CoSi2 in Fm-3m, added Ge atom, Co-site kick-out, with the displaced Co kept in the cell by r²SCAN (remark: not checked against measurements; probably only metastable against splitting into two defects) => relative formation energy of Ge (most stable site = 0) under extreme Co-rich conditions, at which a native defect forms at no energy cost 1.57 eV, relative formation energy of Ge (most stable site = 0) under extreme Si-rich conditions, at which a native defect forms at no energy cost 1.32 eV, formation energy relative to the most stable Ge site, at the midpoint of the chemical potential range 1.34 eV